PBEsol ΔSCF on r2SCAN+rVV10 geometries run on amorphous SiO2 with 4.1 OH per nm², O atom (in a molecule with no bond to the surface; bonded to C and Si; accepting an H bond from O) of intact adsorbed (3-aminopropyl)triethoxysilane, coverage 0.69 per nm² (remark: its lab check passed, but had no case like this; one small patch, and a learned potential made the glass; the surface is metastable, as it has a lower form) finished: O 1s binding energy (referenced to the vacuum level of the adsorbate-free surface, calibrated to one measured line) = 538.37 eV, O 1s BE shift from the substrate signal = 0.21 eV
HSE06 ΔSCF on r2SCAN+rVV10 geometries run on hydroxylated monoclinic ZrO2(-111), with 4.5 bridging OH per nm², O atom (in C4H10O3P; bonded to P, and to Zr of the surface) of reacted BuPO3H2 (split into C4H10O3P (on Zr) and H (on O)), coverage 0.75 per nm² (remark: its lab check passed, but had no case like this; other products may be lower) finished: O 1s binding energy (referenced to the vacuum level of the adsorbate-free surface, calibrated to one measured line) = 535.97 eV, O 1s BE shift from the substrate signal = 1.34 eV
HSE06 ΔSCF on r2SCAN+rVV10 geometries run on hydroxylated monoclinic HfO2(-111) surface (2.3 terminal OH/nm², 2.3 bridging OH/nm²), surface O atom (bonded to H and Hf; accepting an H bond from O; level with the surface's top heavy atom; one of 3 alike) (remark: its lab check passed, but had no case like this) finished: O 1s ionization potential (IP, relative to vacuum, aligned to one experimental line) = 535.93 eV, O 1s BE shift from the substrate signal = 0.73 eV
PBEsol ΔSCF on r2SCAN+rVV10 geometries run on hydroxylated α-Al2O3(0001), with 15.3 bridging OH per nm², surface O atom (bonded to 2 Al, and to Ti of the adsorbate; accepting an H bond from O; level with the adsorbate-free surface's top heavy atom) beside the adsorbed product of the step O-H* + TiCl4 → O-TiCl3* + HCl, coverage 0.73 per nm² (remark: its lab check passed, but had no case like this; the product may have lower forms) finished: O 1s binding energy (referenced to the vacuum level of the adsorbate-free surface, calibrated to one measured line) = 534.35 eV, O 1s BE shift from the substrate signal = 0.00 eV
RPBE ΔSCF on r2SCAN+rVV10 geometries run on Ru(0001)-p(2×2)-O (θ = 1/4, hcp sites), surface O atom (bonded to 2 Ru, and to Si of the adsorbate; 0.5 Å above the adsorbate-free surface's top heavy atom) beside reacted Si2Cl6 (split into Cl4Si2 (on O and Ru) and 2 × Cl (on Ru)), θ = 0.99 nm⁻² (remark: its lab check passed, but had no case like this; other products may be lower) finished: O 1s core-level binding energy (CLBE, Fermi-level reference, aligned to one measured peak) = 530.53 eV
PBEsol ΔSCF on r2SCAN+rVV10 geometries run on a-InGaZnO4 with OH coverage of 6.9 nm⁻², O atom (bonded to 2 O) of intact adsorbed O3, θ = 0.86 nm⁻² (remark: its lab check passed, but had no case like this; one small patch, and a learned potential made the glass; the surface is metastable, as it has a lower form; a bond of the surface opens; less sure, as electrons probably drifted into a level that the hole pulls down) finished: O 1s binding energy (referenced to the vacuum level of the adsorbate-free surface, calibrated to one measured line) = 539.70 eV, O 1s BE shift from the substrate signal = 5.06 eV
r2SCAN ΔSCF on r2SCAN+rVV10 geometries run on clean NiAl(110) surface, O atom (bonded to N, and to Al of the surface) of intact adsorbed Co(CO)3(NO), θ = 1.08 nm⁻² (remark: its lab check passed, but had no case like this) finished: O 1s core-level binding energy (CLBE, Fermi-level reference, aligned to one measured peak) = 530.33 eV